Simulation summary

At the HSE06 hybrid DFT level, the point defect Sc_{Ti} in S1 Se7 Sn3 Ti1 (space group P3m1) (1 in 4) (remark: doubtful) shows a net spin moment of the cell of 0.000 μB and a largest spin moment on one atom of 0.000 μB.
At the vdW-DF2 level, the point defect Cu_{Si} in orthorhombic silicon diselenide (space group Ibam) (1 in 12) shows a net spin moment of the cell of 0.998 μB and a largest spin moment on one atom of 0.160 μB.
According to r2SCAN meta-GGA, the point defect Co_{Ni} in F6 Na1 Ni1 Rb2 (space group Fm-3m) (1 in 4) has a net spin moment of the cell of 13 μB and a largest spin moment on one atom of 3.316 μB.
According to optB88-vdW, the point defect Cr_{Fe} in Li2FeSiO4 (lithium iron silicate) (space group Pmn21) (1 in 4) has a net spin moment of the cell of 16 μB and a largest spin moment on one atom of 3.543 μB.
At the r2SCAN+D3(BJ) level, P substituting for O (next to 2 Ba and 2 La) in BaLa2O4 (space group Cmcm) (6.25% P) shows a net spin moment of the cell of 1 μB and a largest spin moment on one atom of 0.585 μB.
At the HSE06 hybrid DFT level, the point defect Ta_{W} in a sheet of Ag2 Se4 W1 (1 in 4) (remark: doubtful) shows a net spin moment of the cell of 0.999 μB.
According to r2SCAN meta-GGA, Cd substituting for Li in LiThNSe (space group R-3m) (1 in 8) (remark: doubtful) has a net spin moment of the cell of 0.336 μB and a largest spin moment on one atom of 0.027 μB.
According to vdW-DF-cx, the point defect Mo_{Nb} in Mg3 Nb6 O11 (space group P-3m1) (1 in 12) (remark: doubtful) has a net spin moment of the cell of 0.123 μB and a largest spin moment on one atom of 0.090 μB.
According to DFT (PBEsol), B substituting for Zn (site 2 of 3) in CdZnSSe (space group Pmm2) (1 in 6) (remark: doubtful: the k-mesh, or the interpolation on it, may be too coarse) has a net spin moment of the cell of 0.125 μB and a largest spin moment on one atom of 0.026 μB.
At the r2SCAN+D3(BJ) level, the point defect Cu_{i}× in Ag2 Au1 F6 Ga1 (space group C2/m) (30-atom cell) shows a net spin moment of the cell of 1 μB and a largest spin moment on one atom of 0.437 μB.
According to TASK, the point defect Ag_{Mg} (site 2 of 2) in Mg3V2O8 (magnesium orthovanadate) (space group Cmce) (1 in 6) has a net spin moment of the cell of 1 μB and a largest spin moment on one atom of 0.465 μB.
At the r2SCAN+rVV10 level, Zn substituting for Ru in Ba2LaRuO6 (space group R-3) (1 in 4) (remark: not the ground state; doubtful) shows a net spin moment of the cell of 8.074 μB.
At the optPBE-vdW level, the point defect Sb_{S} (site 1 of 2) in a sheet of I2 S2 Ti1 (1 in 12) shows a net spin moment of the cell of 1 μB and a largest spin moment on one atom of 0.188 μB.
According to PBEsol+D3, a neutral Rb vacancy in CsRbAgSb (space group P21/m) (32-atom cell) (remark: doubtful: the moment doesn't fit the electron count, so bands are partly filled on this k-mesh) has a net spin moment of the cell of 0.893 μB and a largest spin moment on one atom of 0.200 μB.
According to HSE06 hybrid DFT, the point defect Y_{Mg} in wurtzite magnesium telluride (space group P63mc) (1 in 24) has a net spin moment of the cell of 1 μB.
At the vdW-DF-cx level, the point defect Rh_{Co} in a sheet of Au1 Co1 F6 (1 in 4) shows a net spin moment of the cell of 12 μB and a largest spin moment on one atom of 2.916 μB.
According to r2SCAN+rVV10, the point defect V_{Sn}× (site 1 of 2) in Mg1 O8 Sn3 Zn1 (space group Cm) (26-atom cell) has a net spin moment of the cell of 4 μB and a largest spin moment on one atom of 0.792 μB.
According to PBEsol+D3, the point defect Sb_{Se} in a sheet of In2 S2 Se1 (11.1% Sb) (remark: doubtful: the moment doesn't fit the electron count, so bands are partly filled on this k-mesh) has a net spin moment of the cell of 0.716 μB and a largest spin moment on one atom of 0.116 μB.
According to HSE06 hybrid DFT, Cu substituting for Mn in MnPtNi2N (space group P4/mmm) (1 in 8) has a net spin moment of the cell of 8.991 μB and a largest spin moment on one atom of 3.574 μB.
At the TM level, the point defect Li_{i}× in Al1 O6 Y3 (space group R-3) (40-atom cell) (remark: doubtful) shows a net spin moment of the cell of 0.393 μB and a largest spin moment on one atom of 0.025 μB.
At the DFT-LDA level, the point defect Si_{Sb} (site 3 of 4) in Sb2S3 (antimony sulfide) (space group P-1) (1 in 16) shows a net spin moment of the cell of 1 μB and a largest spin moment on one atom of 0.578 μB.
According to TASK, the point defect Tl_{Sn} in RbSnCl3 (rubidium tin trichloride) (space group R-3) (12.5% Tl) has a net spin moment of the cell of 1 μB and a largest spin moment on one atom of 0.082 μB.
At the r2SCAN meta-GGA level, the point defect H_{i}× in I5 K1 Rb4 (space group Immm) (30-atom cell) shows a net spin moment of the cell of 1 μB.
According to rev-vdW-DF2, the point defect Sb_{Te} in O1 Sr2 Te1 (space group Cmcm) (1 in 8) has a net spin moment of the cell of 0.996 μB and a largest spin moment on one atom of 0.236 μB.
According to DFT (PBEsol), the point defect Ta_{In}× in InTaO4 (indium tantalate) (space group I41md) (24-atom cell) (remark: doubtful: the moment doesn't fit the electron count, so bands are partly filled on this k-mesh) has a net spin moment of the cell of 1.078 μB and a largest spin moment on one atom of 0.311 μB.
At the r2SCAN+D3(BJ)-ATM level, the point defect Sb_{Se} in Cd1 Hg2 S2 Se1 (space group C2) (1 in 4) shows a net spin moment of the cell of 1 μB and a largest spin moment on one atom of 0.315 μB.
At the DFT (PBEsol) level, the point defect P_{Ga}× (site 3 of 3) in Ga5 In1 P6 (space group Pmm2) (24-atom cell) shows a net spin moment of the cell of 0.088 μB and a largest spin moment on one atom of 0.012 μB.
At the mBEEF level, the point defect Pb_{Sc} (site 2 of 3) in Al2 In1 N6 Sc3 (space group Pm) (1 in 12) shows a net spin moment of the cell of 1 μB and a largest spin moment on one atom of 0.255 μB.
At the OFR2 level, the point defect V_{Zn}× (site 1 of 5) in Mg1 S2 Se4 Zn5 (space group Cm) (24-atom cell) (remark: doubtful: the moment doesn't fit the electron count, so bands are partly filled on this k-mesh) shows a net spin moment of the cell of 1.219 μB and a largest spin moment on one atom of 0.184 μB.
At the SCAN+rVV10 level, the point defect Mo_{V} in Ca1 Na1 O4 V1 (space group Cmcm) (1 in 4) shows a net spin moment of the cell of 0.999 μB and a largest spin moment on one atom of 0.744 μB.
At the DFT-LDA level, the point defect Ir_{Si} (site 3 of 4) in 8H-silicon carbide (space group P63mc) (12.5% Ir) (remark: doubtful) shows a net spin moment of the cell of 0.071 μB and a largest spin moment on one atom of 0.052 μB.
According to r2SCAN meta-GGA, the point defect V_{Y}× in Lu2 O7 Ta1 Y1 (space group Cmcm) (44-atom cell) has a net spin moment of the cell of 3 μB and a largest spin moment on one atom of 0.644 μB.